r2SCAN+rVV10 with HSE06 band edges run on CsSbH2Cl8 (space group P-1, No. 2), W atom occupying a Sb lattice site (W_Sb), in equilibrium with the phases into which the crystal would decompose (remark: further charges may be stable) finished: formation energy at the VBM for charge state +1 = -1.69 eV, formation energy at the VBM for charge state 0 = 0.12 eV
DD-RSH-CAM run on Al3O3N (space group R-3m), Mg on Al's site, site 3a at 0 0 0 (remark: further charges may be stable) finished: (0/-) thermodynamic transition level above the valence band edge = 1.73 eV, (0/-) thermodynamic transition level below the conduction band edge = 5.59 eV
r2SCAN with HSE06 band edges run on columbite-type MgV2O6 (space group Pbcn, No. 60), Cl atom occupying an O lattice site (Cl_O), site 8d at 0.1 0.4 0.05, in the growth that favours it most (remark: further charges may be stable) finished: energy of defect formation with the Fermi level at the gap centre = 1.74 eV
r2SCAN+rVV10 run on HfSSe (space group P-3m1, No. 164), chemically disordered alloy finished: mixing enthalpy = 2.9 meV/atom, regular solution parameter Ω = 0.018 eV per shared site, ρ = 6.70 g/cc, departure of the cell volume from Vegard's law (positive if larger) = 0.6 %